Within PBEsol+SOC, Co3U2Si (space group No. 194) (+3.6% equibiaxial strain in (0001)) is found to have a net spin moment of 0.15 μ_B/atom.
IrCo2GeSi2 (space group Amm2) was studied in r²SCAN, where its net spin moment equals 0.43 μ_B/atom.
Ni7Mo (space group No. 225) (-3% equibiaxial strain in (001)) was studied in GGA-PBEsol, where its net spin moment equals 0.16 μ_B/atom.
Within MS-PBEl, D019 Co3W (space group No. 194) (-1.2% equibiaxial strain in (0001)) is found to have a net spin moment of 0.33 μ_B/atom.
Co8NiPt (space group P3m1) was studied in r²SCAN, where its net spin moment equals 1.53 μ_B/atom.
Within GGA-PBEsol, PtFe3Hf4 (space group No. 47) (ferromagnetic) is found to have a net spin moment of 0.20 μ_B/atom.
Within GGA-PBEsol, HfMn2Ni9 (space group P4/mmm) is found to have a net spin moment of 0.71 μ_B/atom.
Mn2Pt5Co (space group P3m1) (+3% biaxial strain in the (0001) plane) was studied in r²SCAN, where its net spin moment equals 1.40 μ_B/atom.